Crystal, Symmetry, Method, Mean bond length at the Sr site for 12-fold coordination [Å]
orthorhombic ordered Ba0.5Sr0.5Hf0.5Zr0.5O3, "Pmmm, no. 47", PBE, 2.949
orthorhombic ordered Ba0.5Sr0.5Zr0.5Ti0.5O3, "Pmmm, no. 47", r2SCAN, 2.865